compound  symmetry  system  method  remark  surface energy [J/m²]  observed
ZrNbN2  P-6m2  (11-20) surface, 7.6 Å film  PET-OMat-S (machine-learned potential)  -  2.13  -
(11-20)-oriented AgAlTe2 surface  #166  8.2 Å film  DFT-PBE  -  -0.01  -
(010)-oriented Li2TiO3 surface  #71  7.9 Å film  PBEsol+U  doubtful: it includes the strain energy of another functional's geometry  0.73  -
(110)-oriented FeNiB surface  #69  7.1 Å film  PET-OMat-S (machine-learned potential)  -  2.34  -
SiO2  P21  (100) surface, 13.1 Å film  DFT-PBE  -  1.72  SiO2 (amorphous): mean surface energy 0.259 J/m² (296 K, surface in air, HF solution calorimetry)
(111)-oriented L12 Au3Ni surface  -  11.5 Å film  DFT-PBEsol  -  1.14  -
(100)-oriented alpha-TiO surface  #12  16.7 Å film  DFT-PBEsol  -  2.29  -
(11-20)-oriented PbSi5 surface  #156  6.0 Å film  PET-OMAD-S (machine-learned potential)  -  0.88  -
(100)-oriented anti-rutile Ti2N surface  -  9.9 Å film  SevenNet-0 (machine-learned potential)  -  2.46  -
(010)-oriented AlNbO4 surface  #60  5.6 Å film  r²SCAN+D3(BJ)  -  1.07  -
(10-10)-oriented wurtzite AlSb surface  -  11.3 Å film  AM05  doubtful: it includes the strain energy of another functional's geometry  0.53  -
(100)-oriented PdNiSi2 surface  #31  8.5 Å film  DFT-PBE  -  1.50  -
SnGe4STe4  Cm  (010) surface, 6.3 Å film  DFT-PBE  -  0.29  -
(100)-oriented CoNiCu surface  #44  6.1 Å film  PET-OMat-S (machine-learned potential)  -  2.19  -
(11-20)-oriented HgSiN2 surface  #156  7.8 Å film  DFT (LDA)  doubtful: it includes the strain energy of another functional's geometry  0.15  -
MoP2  Cmc21  (010) surface, 22.5 Å film  DFT-PBEsol  doubtful: it includes the strain energy of another functional's geometry  1.58  -
(111)-oriented ordered Ca0.25Sr0.75 surface  #221  13.6 Å film  SevenNet-l3i5 (machine-learned potential)  -  0.11  -
(10-10)-oriented MgCdZnTe3 surface  #186  11.6 Å film  DFT (LDA)  doubtful: it includes the strain energy of another functional's geometry  0.39  -
(11-20)-oriented ordered Mg0.5Cd0.5Te surface  #156  7.0 Å film  DFT-PBE  -  0.25  -
(10-10)-oriented NiAs-type TiS surface  -  5.6 Å film  SevenNet-l3i5 (machine-learned potential)  -  0.69  -
monoclinic Cu2GeS3  Cc  (010) surface, 17.0 Å film  DFT (LDA)  doubtful: it includes the strain energy of another functional's geometry  0.62  -
(001)-oriented ZnBi2O6 surface  #136  19.9 Å film  WC  doubtful: it includes the strain energy of another functional's geometry  1.78  -
(001)-oriented orthorhombic PtSi surface  #62  9.0 Å film  DFT-PBEsol  doubtful: it includes the strain energy of another functional's geometry  1.88  -
(010)-oriented LaPt2GeSi surface  #25  6.5 Å film  DFT-PBE  doubtful: it includes the strain energy of another functional's geometry  1.16  -